First-principles data

formula, symmetry, case, theory, remark, result, experiment
tetragonal Sr2Sc2O5, P4/mmm, -1.5% biaxial strain in the (100) plane, HSE, -, c-axis length 7.734 Å; density 4.481 g/cm^3; mean NN distance 2.167 Å; shortest bond length from Sc to its first coordination sphere 1.937 Å; distance from Sc to its farthest first-shell neighbor 2.081 Å; strain perpendicular to the (100) plane 1.742 %, -
TaNbMo8, P4/m, -1% biaxial strain in the (100) plane, r²SCAN, -, c-axis length 3.143 Å; density 10.86 g/cm^3; mean NN distance 2.714 Å; shortest bond length from Ta to its first coordination sphere 2.750 Å; distance from Ta to its farthest first-shell neighbor 2.780 Å; strain perpendicular to the (100) plane 0.908 %, -
hexagonal AuCoO2, P6_3/mmc, -2.25% uniaxial strain along [0001], HSE, doubtful: two programs disagree under PBEsol, c-axis length 11.79 Å; shortest bond length from Au to its first coordination sphere 2.040 Å; distance from Au to its farthest first-shell neighbor 2.040 Å, -
rhombohedral La2Ir, R-3m, -, GGA-PBEsol, doubtful, c-axis length 16.80 Å, -
hexagonal FePdS2, P-6m2, -2% uniaxial strain along [0001], GGA-PBEsol, doubtful, c-axis length 7.123 Å; shortest bond length from S to its first coordination sphere 2.219 Å; distance from S to its farthest first-shell neighbor 2.230 Å, -
SnS2O6, P-3m1, -, r2SCAN+D3(BJ), doubtful: two programs disagree under rev-vdW-DF2, c-axis length 5.495 Å, -
tetragonal WNi8, I4/mmm, -1.2% uniaxial strain along [100], r²SCAN, -, c-axis length 3.564 Å; density 11.08 g/cm^3; mean NN distance 2.450 Å; shortest bond length from W to its first coordination sphere 2.465 Å; distance from W to its farthest first-shell neighbor 2.501 Å; avg. transverse strain εT 0.370 %, -
tetragonal ordered Hf0.25Ti0.25Zr0.5TaGe, P4mm, +2% uniaxial strain along [100], r²SCAN, -, c-axis length 14.66 Å; density 10.80 g/cm^3; mean NN distance 2.744 Å; shortest bond length from Hf to its first coordination sphere 2.797 Å; distance from Hf to its farthest first-shell neighbor 2.798 Å; avg. transverse strain εT -0.818 %, -
tetragonal La2MnZnAs2S2, P-4m2, +0.5% biaxial strain in the (100) plane, GGA-PBEsol, -, c-axis length 8.985 Å; density 5.747 g/cm^3; mean NN distance 2.657 Å; shortest bond length from La to its first coordination sphere 2.741 Å; distance from La to its farthest first-shell neighbor 2.743 Å; strain perpendicular to the (100) plane -0.486 %, -
tetragonal MnFe2Pt2Ni5, P4/mmm, -1% uniaxial strain along [100], GGA-PBEsol, -, c-axis length 17.68 Å; density 11.96 g/cm^3; mean NN distance 2.501 Å; shortest bond length from Fe to its first coordination sphere 2.475 Å; distance from Fe to its farthest first-shell neighbor 2.596 Å; avg. transverse strain εT 0.290 %, -
tetragonal Ni5GaP, P4/mmm, -2% biaxial strain in the (100) plane, r²SCAN, -, c-axis length 6.037 Å; density 8.488 g/cm^3; mean NN distance 2.273 Å; shortest bond length from Ni to its first coordination sphere 2.176 Å; distance from Ni to its farthest first-shell neighbor 2.528 Å; strain perpendicular to the (100) plane 1.942 %, -
stannite Cu2CdSiTe4, I-42m, -4.5% biaxial strain in the (100) plane, HSE, -, c-axis length 11.37 Å; density 5.956 g/cm^3; mean NN distance 2.564 Å; shortest bond length from Cu to its first coordination sphere 2.559 Å; distance from Cu to its farthest first-shell neighbor 2.565 Å, "unstrained Cu2CdSiTe4 (tetragonal, I-42m): c = 11.771 Å, density = 5.8811 g/cm³ (calculated from X-ray cell)"
tetragonal tin(II) oxide, I4/m, +1.2% biaxial strain in the (100) plane, r2SCAN+rVV10, -, c-axis length 3.298 Å; density 5.212 g/cm^3; mean NN distance 2.102 Å; shortest bond length from O to its first coordination sphere 2.101 Å; distance from O to its farthest first-shell neighbor 2.135 Å; strain perpendicular to the (100) plane -1.417 %, "unstrained SnO (tetragonal, P4/nmm): density = 6.446 g/cm³"
CuAlTe2, I-42d, +1.6% uniaxial strain along [100], HSE, -, c-axis length 11.94 Å; density 5.165 g/cm^3; mean NN distance 2.617 Å; shortest bond length from Cu to its first coordination sphere 2.611 Å; distance from Cu to its farthest first-shell neighbor 2.612 Å; avg. transverse strain εT -0.471 %, "unstrained CuAlTe2 (chalcopyrite, I-42d): a = 5.976, c = 11.8 Å (298 K), density = 5.5 g/cm³"
NpNi2Si2, I4/mmm, +1.5% biaxial strain in the (110) plane, GGA-PBEsol, doubtful, c-axis length 9.762 Å; density 9.336 g/cm^3; shortest bond length from Si to its first coordination sphere 2.295 Å, "unstrained NpNi2Si2 (ThCr2Si2 type, I4/mmm): a = 3.935, c = 9.466 Å"
CrRhPtPd, P4mm, +3% biaxial strain in the (100) plane, r²SCAN, -, c-axis length 7.967 Å; density 12.73 g/cm^3; mean NN distance 2.666 Å; shortest bond length from Pd to its first coordination sphere 2.673 Å; distance from Pd to its farthest first-shell neighbor 2.902 Å; strain perpendicular to the (100) plane -1.510 %, -
LiNbIrAl, P-42m, +1.6% biaxial strain in the (100) plane, r²SCAN, -, c-axis length 6.170 Å; density 8.834 g/cm^3; mean NN distance 2.628 Å; shortest bond length from Al to its first coordination sphere 2.613 Å; distance from Al to its farthest first-shell neighbor 3.168 Å; strain perpendicular to the (100) plane -1.592 %, -
Mo2GaC MAX phase, P63/mmc, -0.75% uniaxial strain along [11-20], r²SCAN, -, c-axis length 13.14 Å; density 8.587 g/cm^3; mean NN distance 2.272 Å; shortest bond length from Ga to its first coordination sphere 2.748 Å; distance from Ga to its farthest first-shell neighbor 3.055 Å; avg. transverse strain εT 0.203 %, "unstrained Mo2GaC (Cr2AlC type, P63/mmc): c = 13.18 Å; unstrained Mo2GaC (P63/mmc): density = 8.79 g/cm³ (theoretical density from lattice parameters)"
tetragonal ZrSnSe2S2, P-4, +2.4% biaxial strain in the (110) plane, r²SCAN, -, c-axis length 10.90 Å; density 3.714 g/cm^3; mean NN distance 2.469 Å; shortest bond length from S to its first coordination sphere 2.408 Å; distance from S to its farthest first-shell neighbor 2.429 Å; strain perpendicular to the (110) plane -2.047 %, -
D1a WNi4, -, +1.2% uniaxial strain along [110], r²SCAN, -, c-axis length 3.494 Å; density 12.17 g/cm^3; mean NN distance 2.500 Å; shortest bond length from Ni to its first coordination sphere 2.498 Å; distance from Ni to its farthest first-shell neighbor 2.575 Å; avg. transverse strain εT -0.407 %, "unstrained WNi4 (tetragonal b.c., ordered, I4/m): a = 5.73, c = 3.553 Å (X-ray diffraction)"
ScWFe, Imma, -, GGA-PBEsol, doubtful, c-axis length 6.936 Å, -
CrMoRu6, P-6m2, +2% uniaxial strain along [11-20], r²SCAN, -, c-axis length 4.242 Å; density 11.47 g/cm^3; mean NN distance 2.630 Å; shortest bond length from Mo to its first coordination sphere 2.642 Å; distance from Mo to its farthest first-shell neighbor 2.762 Å; avg. transverse strain εT -0.521 %, -
tetragonal ordered Hg0.2Mg0.8S, I-4, +3% uniaxial strain along [110], HSE, -, c-axis length 5.606 Å; density 3.251 g/cm^3; mean NN distance 2.462 Å; shortest bond length from Hg to its first coordination sphere 2.572 Å; distance from Hg to its farthest first-shell neighbor 2.575 Å; avg. transverse strain εT -1.115 %, -
C40 chromium disilicide, -, -1% uniaxial strain along [11-20], HSE, -, c-axis length 6.290 Å; density 5.280 g/cm^3; mean NN distance 2.438 Å; shortest bond length from Si to its first coordination sphere 2.436 Å; distance from Si to its farthest first-shell neighbor 2.522 Å; avg. transverse strain εT 0.174 %, "unstrained CrSi2 (C40, P6222): density = 4910 kg/m³; unstrained CrSi2 (hexagonal C40, P6222): a = 4.428, c = 6.369 Å"